Formula  Symmetry  Functional  Remark  Density of states N(E) averaged over approximately EF ± 0.2 eV [states/eV per atom]  Average Fermi velocity [10⁵ m/s]  Spin polarisation of the electronic states near the Fermi level [%]  Hill shear modulus [GPa]  Young's modulus E in the Hill approximation [GPa]  c11 [GPa]
tetragonal CrMgO2  P4/mmm, tetragonal  DFT-PBEsol  not the ground state  0.290  4.599  45.39  82.36  207.4  258.1